## Ti3NiIr2In2Ga (space group Amm2)
r2SCAN results
ε′(633 nm): 5.6
ε_2 at 633 nm: 27

## BaCuP (space group Cmcm)
r2SCAN+rVV10 results
ε′(633 nm): 5.3
ε_2 at 633 nm: 7.5

## Zr₃Ru₂Cu (space group P4/mmm)
r2SCAN results
ε′(633 nm): -0.84
ε_2 at 633 nm: 22

## Ca2LaNi4Al2 (space group C2/m)
r2SCAN results
ε′(633 nm): -4.8
ε_2 at 633 nm: 15

## Hf₂FeCo (space group Fm3̄m)
r2SCAN results
ε′(633 nm): 12
ε_2 at 633 nm: 17

## Au₃ZrTe₄ (space group P4̄3m)
r2SCAN+rVV10 results
ε′(633 nm): 14
ε_2 at 633 nm: 3.8

## TiNb₃Al₄ (space group Pmn2₁)
r2SCAN results
ε′(633 nm): 5.1
ε_2 at 633 nm: 25

## Sr₂CaRh₂ (space group Immm)
r2SCAN results
ε′(633 nm): 1.8
ε_2 at 633 nm: 13

## Ca3Ag2Au9 (space group Immm)
r2SCAN results
ε′(633 nm): -9.6
ε_2 at 633 nm: 10

## Ti₄CuSnN₂ (space group P6̄m2)
r2SCAN results
ε′(633 nm): 5.9
ε_2 at 633 nm: 20

## Cu₁₅ZnAl₄ (space group P4/mmm)
r2SCAN results
ε′(633 nm): -11
ε_2 at 633 nm: 2.2

## Zr4NiGe (space group I422)
r2SCAN results
ε′(633 nm): -5.7
ε_2 at 633 nm: 15

## Ba₂CaZn₃Ge₄ (space group P4̄m2)
r2SCAN results
ε′(633 nm): 3.9
ε_2 at 633 nm: 19

## La₂AsSe (space group I4₁/amd)
r2SCAN+rVV10 results
ε′(633 nm): 6.2
ε_2 at 633 nm: 1.7

## PtTe2 (space group R-3m)
r2SCAN+rVV10 results
ε′(633 nm): 11
ε_2 at 633 nm: 20

## Ta8VGa2 (space group C2/m)
r2SCAN results
ε′(633 nm): 0.25
ε_2 at 633 nm: 26

## Sc₃Ga₂ (space group P4/mbm)
r2SCAN results
ε′(633 nm): -6.1
ε_2 at 633 nm: 11

## CuS (space group F4̄3m)
r2SCAN results
ε′(633 nm): -5.6
ε_2 at 633 nm: 1.1

## HfRh6Zn5 (space group Cmmm)
r2SCAN results
ε′(633 nm): 0.65
ε_2 at 633 nm: 17

## YFe2GeSi (space group I4mm)
r2SCAN results
ε′(633 nm): -0.12
ε_2 at 633 nm: 17

## Ca₂Ni₃IrGa₄ (space group P4̄m2)
r2SCAN results
ε′(633 nm): -11
ε_2 at 633 nm: 17

## Ba₂Pd₄Al₃ (space group Cmce)
r2SCAN results
ε′(633 nm): -3.3
ε_2 at 633 nm: 12

## BAM (MgAlB₁₄)
r2SCAN results
ε′(633 nm): 6.4
ε_2 at 633 nm: 2.6

## LaPd₄As₂ (space group P4₂/mnm)
r2SCAN results
ε′(633 nm): -2.6
ε_2 at 633 nm: 16

## TiNb₂C₂ (space group C2/c)
r2SCAN results
ε′(633 nm): 0.73
ε_2 at 633 nm: 21

## LaNi₃Sn₂ (space group P6̄2m)
r2SCAN results
ε′(633 nm): -1.9
ε_2 at 633 nm: 16

## Ru₂Pt (space group I4/mmm)
r2SCAN results
ε′(633 nm): -34
ε_2 at 633 nm: 47

## Ni₃AsS (space group Pmc2₁)
r2SCAN results
ε′(633 nm): -4.2
ε_2 at 633 nm: 20

## Ti₅NiZn₄ (space group P4/mmm)
r2SCAN results
ε′(633 nm): 1.3
ε_2 at 633 nm: 17

## Pt₂TaGa (space group P6₃/mmc)
r2SCAN results
ε′(633 nm): 16
ε_2 at 633 nm: 9.3

## LaMgSn₆ (space group P4/mmm)
r2SCAN results
ε′(633 nm): -28
ε_2 at 633 nm: 23

## Pd₃Cu₂Zn (space group P4/mmm)
r2SCAN results
ε′(633 nm): -9.1
ε_2 at 633 nm: 19